Task: estimate the PET-OMAD-S (machine-learned potential) result for BaCdGeS4 (P21/m).
Answer: V/N 24.5 A^3/atom

Task: estimate the PET-MAD-S 1.6 (machine-learned potential) result for rhombohedral Na2Cu2CaBi2 (#166).
Answer: V/N 24.9 A^3/atom

Q: What does SevenNet-0 (machine-learned potential) give for Zn8S6TeSe (Pm)?
A: The V/N is 21.7 A^3/atom.

Task: estimate the MACE-MPA-0 (machine-learned potential) result for tetragonal Sc5PSe4 (#87) (-1.6% uniaxial strain along [100]).
Answer: V/N 20.0 A^3/atom

Q: What does GGA-PBEsol give for monoclinic CuAl2S3I (#8) (+1.5% uniaxial strain along [100])?
A: The V/N is 21.9 A^3/atom.

Q: What does GGA-PBEsol give for CaMgO4 (R-3) (P-1 order with 50% unlike pairs)?
A: The V/N is 11.2 A^3/atom.

Task: estimate the SevenNet-0 (machine-learned potential) result for monoclinic Sr2ZrHfO6 (#12).
Answer: V/N 14.1 A^3/atom

Task: estimate the EAM (force field) result for orthorhombic Mo3Co3Pt2 (#25).
Answer: V/N 14.4 A^3/atom

Q: What does HSE give for tetragonal Na2BrI (#123) (P2/m order with 67% unlike pairs)?
A: The V/N is 30.6 A^3/atom.

Q: What does GGA-PBEsol give for ZrTiV3Fe (R3m)?
A: The V/N is 14.5 A^3/atom.

Task: estimate the r²SCAN result for trigonal GaAl2P2As (#156).
Answer: V/N 21.2 A^3/atom

Q: What does GGA-PBEsol give for trigonal SrZrTeO6 (#149) (at 6 GPa)?
A: The V/N is 13.9 A^3/atom.